Calculations on Na3AsSe4 (I-42m) (same cell size and shape as Na3SbSe4) with GGA-PBEsol yield a lowest optical phonon at the zone centre (negative if imaginary) of 31.06 cm⁻¹, a mean electronic relative permittivity of 4.283 and a long-wavelength refractive index (mean over directions) of 2.070. Calculations on Ga2PAs (P3m1) (under +3.38% shear between [11-20] and [1-100]) with GFN1-xTB (tight binding) yield a lowest optical phonon at the zone centre (negative if imaginary) of 35.73 cm⁻¹.